formula; case; functional; remark; ¹⁷O quadrupole coupling C_Q (eQV_zz/h) [MHz]
low-density a-InGaZnO4 model with ρ = 5.53 g·cm⁻³; "O atom (bonded to 1 In, 1 Ga and 1 Zn; 3.15 Å from the defect) at an O vacancy (charge 0; the missing O was bonded to 1 In, 1 Ga and 2 Zn; nearest metals Ga at 1.6 Å, Zn at 1.8 Å, In at 2.2 Å, Zn at 2.6 Å and Ga at 3.5 Å)"; HSE06 on r²SCAN geometries; "such values missed their lab check; a learned potential made the glass"; 5.40